Computed values

| formula | symmetry | system | experiment | theory | remark | result |
|---|---|---|---|---|---|---|
| CSi$_{3}$(11$\bar{2}$0) surface | #160 | 6.8 Å thick film | - | PBE | - | mean nearest-neighbor separation 1.992 Å; film thickness (nucleus to nucleus) 6.535 Å; min. internuclear distance 1.845 Å |
| InGaScAlO$_{6}$ | #146 | - | - | PBEsol | - | electron effective mass 0.35 mₑ |
| CoNiAl$_{2}$(001) surface | #4 | 13.7 Å thick film | - | r2SCAN | - | mean density of states in a window of roughly ±0.2 eV centred on E$_{F}$ 0.636 states/eV per atom |
| MgInAl$_{10}$ | #12 | - | - | revTPSS | - | mean density of states in a window of roughly ±0.4 eV centred on E$_{F}$ 0.387 states/eV per atom |
| Cs$_{2}$PbSnBr$_{6}$ | #225 | - | - | PBEsol | - | V/N 39.3 Å^3/atom |
| Co$_{2}$ZrSi$_{2}$(100) surface | #139 | 7.4 Å thick film | - | PBEsol | - | WF 4.58 eV |
| PtSe$_{2}$O$_{5}$ | #15 | - | - | rVV10 | - | ΔH$_{f}$ -0.69 eV per atom |
| Li3SbTe4 | P-43m | neutral Te-on-Sb antisite, 32-atom cell | - | PBE | - | average nearest-neighbor outward relaxation at the defect site 0.073 Å; max. displacement of host atoms 0.073 Å |
| Fe$_{5}$CoNi$_{4}$ | #10 | - | - | MACE-MPA-0 (machine-learned potential) | - | ΔH$_{f}$ -0.03 eV per atom |
| K2BaSi4 | Ima2 | neutral Ba vacancy (16-fold site), 28-atom cell | - | PBE0 | - | calculated widest DOS gap near the Fermi level E$_{F}$ 2.145 eV; calculated energy gap between occupied and unoccupied states 2.145 eV |
| lithium gallium diselenide(11$\bar{2}$0) surface | #160 | 16.2 Å thick film | - | HSE06 | - | ionization energy 6.12 eV |
| chalcopyrite zinc germanium diphosphide | #122 | - | a = 5.47, c = 10.73 Å (chalcopyrite), density = 4.17 g/cm³ (chalcopyrite) | PBE | - | cell parameter a 5.496 Å; unit-cell parameter c 10.83 Å; crystal density 4.059 g/cm³; mean nearest-neighbor separation 2.363 Å; avg. distance from Ge to its 4 NNs 2.357 Å |
| ordered Mg$_{0.2}$Zn$_{0.8}$S | - | slab cut parallel to the (11$\bar{2}$0) plane, thickness ≈ 8 Å, indices referred to the ordered cell, O substituted for the outermost S | - | PBE | - | ionization energy 5.50 eV |
| nickel monosilicide(010) surface | #59 | 6.5 Å thick film | NiSi (Pnma): work function = 4.7 eV | PBE | - | WF 4.93 eV |
| magnesium monoxide | - | slab cut parallel to the (110) plane, roughly 8 Å in thickness, outermost Mg sites occupied by Ni | - | LDA | - | mean density of states in a window of roughly ±0.2 eV centred on E$_{F}$ 0.392 states/eV per atom; spin polarization near E$_{F}$ -8.15 %; largest local magnetic moment (spin contribution) 0.413 μB |
| SbGaSe$_{2}$Te | #8 | - | - | PBE+D3(BJ) | - | cell parameter a 18.76 Å; length of lattice vector b 3.948 Å; unit-cell parameter c 6.914 Å; crystal density 6.233 g/cm³; mean nearest-neighbor separation 2.725 Å; β (conventional cell) 96.89 ° |
| ordered Sr$_{0.5}$Ca$_{0.5}$F$_{2}$ | #166 | - | - | PBE | - | V/N 15.2 Å^3/atom |
| MoReS$_{4}$ | #8 | atomically thin sheet, 2-layer slab | - | optB86b-vdW | - | calculated band gap 0.00 eV |
| HFeSe$_{2}$ | #58 | Mg substitutional on Fe, +0.8% biaxial strain in the (001) plane (indexed on the ordered cell), 25% Mg doping | - | r2SCAN | doubtful: the average over energy may be far from the value at the Fermi level itself, and can even change the other way | mean density of states in a window of roughly ±0.4 eV centred on E$_{F}$ 0.360 states/eV per atom; spin polarization near E$_{F}$ -19.40 % |
| Cd$_{3}$HgCl$_{5}$Br$_{3}$ | #8 | - | - | PBEsol+D3(BJ) | doubtful: it includes the strain energy of another functional's geometry | ΔH$_{f}$ -1.03 eV per atom |
| CoPtNi(11$\bar{2}$0) surface | #156 | 6.6 Å thick film | - | PBEsol | - | mean nearest-neighbor separation 2.397 Å; film thickness (nucleus to nucleus) 5.303 Å; min. internuclear distance 2.316 Å |
| TiGe$_{2}$O$_{6}$(001) surface | #5 | 11.6 Å thick film | - | HSEsol | - | calculated band gap 5.28 eV |
| ordered Ge$_{0.5}$Si$_{0.5}$O$_{2}$(100) surface | #65 | 12.1 Å thick film | - | SCAN | - | electron affinity χ 4.94 eV |
| Al$_{2}$Si$_{2}$O$_{7}$ | - | slab cut parallel to the (001) plane, thickness ≈ 9 Å, indices referred to the ordered cell, In substituted for the outermost Al | - | HSE06 | - | ionization energy 5.98 eV |